Simulation summary

According to r²SCAN+D3(BJ), Ba₂CuO₂F₂ (space group I4/mmm, tetragonal) has a theoretical band gap of 0.00 eV.
According to DFT-HSE06, CdThF₆ (space group Fm3̄m, cubic) (on the lattice of CaThF6) has a theoretical band gap of 7.45 eV.
At the TM level, ZrMoN (space group P4/nmm, tetragonal) (+1% uniaxial strain along [110]) shows a theoretical band gap of 0.00 eV.
According to DD-r²SCANH, MgIn2Cl4 (space group C2/m) has a theoretical band gap of 4.08 eV.
According to rSCAN, Cs₂PbCl₂At₂ (space group I4/mmm, tetragonal) (at 6 GPa) has a theoretical band gap of 2.23 eV.
At the DD-r²SCANH level, bixbyite In₂O₃ (+1.5% biaxial strain in the (111) plane) shows a theoretical band gap of 3.37 eV. Measurements on unstrained In2O3 (Ia-3) find a band gap of 2.72 eV (single crystal, indirect, optical absorption).
According to DFT-HSE06, A15 Nb₃Ir (+1% biaxial strain in the (001) plane, other dimensions held) has a theoretical band gap of 0.00 eV. When unstrained Nb3Ir (A15, Pm-3n) is measured, the band gap is 0 eV (a metal, no gap).
At the DFT (LDA) level, Pb2HgSn2S5 (space group R-3m) (remark: doubtful: the gap is so narrow that the bands may be crossed or inverted) shows a theoretical band gap of 0.06 eV.
At the DFT-r2SCAN level, Sn₅S₄Te (space group R3̄m, rhombohedral) shows a theoretical band gap of 0.00 eV.
At the DFT-HSE06 level, AuZn₃ (space group P6₃/mmc, hexagonal) shows a theoretical band gap of 0.00 eV. When AuZn3 (primitive cubic, Pm-3n) is measured, the band gap is 0 eV (a metal, no gap).
According to DFT-HSE06, KNaMg2Ge4O10F2 (space group C2/m) has a theoretical band gap of 5.37 eV.
At the PBE0 level, hexagonal CsVCl₃ (remark: not the ground state) shows a theoretical band gap of 4.03 eV.
According to evGW0@PBEsol, RbCl₂ (space group I4/mmm, tetragonal) has a theoretical band gap of 6.45 eV.
At the PBE0-1/3 level, gamma-P₃N₅ (space group Imm2, orthorhombic) (at 8 GPa) shows a theoretical band gap of 5.76 eV. Measurements on P3N5 (amorphous) find an optical gap of 5.1 eV (film, approximate value).
At the DFT-PBEsol level, SnPb3CGe3 (space group P3m1) shows a theoretical band gap of 0.00 eV.
At the HISS+SOC level, Cd2SnSiP4 (space group I-4) (-1.2% biaxial strain in the (110) plane) shows a theoretical band gap of 2.34 eV.
At the DFT-HSE06 level, Ag₄Zn₂InGa (space group Cmmm, orthorhombic) shows a theoretical band gap of 0.00 eV.
At the DFT-HSE06 level, AgSeO₃ (space group P2₁/m, monoclinic) shows a theoretical band gap of 2.37 eV.
At the DD-r²SCANH level, PbBe4SSe4 (space group I-4m2) shows a theoretical band gap of 1.32 eV.
According to WC, RuPtO₄ (space group Cmmm, orthorhombic) (at 4 GPa) has a theoretical band gap of 0.00 eV.
According to DFT-HSE06, PbHfSe₃ (space group P1̄, triclinic) has a theoretical band gap of 0.97 eV.
According to DFT-r2SCAN, BaRh2In (space group R-3m) has a theoretical band gap of 0.00 eV.
At the optPBE-vdW level, KMg2GaO4 (space group I-42m) shows a theoretical band gap of 2.78 eV.
According to DFT-HSE06, MgSc₂SiN₄ (space group I4̄2m, tetragonal) (on the lattice of MgGa2SiN4) has a theoretical band gap of 3.46 eV.